{"compound": "RaCa2Y6O12", "space_group": "P-6", "method": "r²SCAN", "main component Vzz of the EFG tensor at Ra [×10²¹ V/m²]": 63.5, "(Vxx − Vyy)/Vzz at the Ra site": 0.00}
{"compound": "thallium manganese chloride (Tl6MnCl8)", "space_group": "Fm-3m, cubic", "method": "r2SCAN+U+rVV10", "effective density of states in the valence band at 300 K [per cm³]": 2e+19, "spacing between the uppermost valence band and the next one of like spin [eV]": 0.00, "absolute VBM↑–VBM↓ separation [eV]": 0.15}
{"compound": "Chevrel-phase SmMo6S8", "method": "r²SCAN", "DOS at EF [per eV per atom]": 0.38}
{"compound": "protactinium americium oxide (PaAmO4)", "space_group": "P4/mmm, tetragonal", "method": "HSE", "calculated band-gap energy [eV]": 2.30}